Computed values

At the r²SCAN on HSE06 geometries level, a silicon–hydrogen defect pair (Si_Ge–H_i) in Ge (at the measured lattice, charge 0, spin 1/2, about C3v symmetry, nucleus: Ge with 4 Ge at 2.44 to 2.45 Å, 8.41 Å from the atom with the most spin, mean of 3 alike) (remark: this charge is never the stable one; probably depends on the cell's size; the isotropic part lacks core polarization) shows an isotropic component of the germanium-73 hyperfine tensor of -16.0 MHz and a uniaxial part (A∥ − A_iso)/2 of the Ge-73 hyperfine tensor of -0.34 MHz.